Calculated properties

When ZrTe5 (zirconium pentatelluride) (space group #63) is calculated with r2SCAN+D4, the average volume per atom is 34 Å³ per atom.

We ran DFT-r2SCAN on M-fergusonite praseodymium orthoniobate and found that its average volume per atom is 14 Å³ per atom.